Computed values

[r2SCAN] amorphous indium-zinc oxide (1:1 In:Zn), O atom (bonded to 1 In and 3 Zn; 2.89 Å from the defect) at interstitial H (charge +1; as a hydroxyl; nearest metals Zn at 2.5 Å, Zn at 2.5 Å, In at 2.8 Å, In at 2.9 Å and In at 3.1 Å) (remark: such values missed their lab check; a learned potential made the glass): quadrupole coupling C_Q of ¹⁷O = -1.78 MHz, field-gradient asymmetry η = 0.77